[r²SCAN with half a core hole] amorphous InGaZnO4, O atom (neighbours Ga at 1.93 Å (which has 4 O), In at 2.16 Å (5 O), In at 2.17 Å (6 O), In at 2.34 Å (6 O); 2.5 Å from the defect) at an O vacancy (charge 0; the missing O was bonded to 3 In and 1 Ga; nearest metals In at 1.8 Å, In at 2.0 Å, In at 2.2 Å, Ga at 2.4 Å and Ga at 3.3 Å) (remark: such values missed their lab check; a learned potential made the glass): O K-edge onset energy relative to that of the same atom in the defect-free cell = -0.59 eV, O K-edge XAS centroid shift vs. the same atom in the defect-free structure = -0.27 eV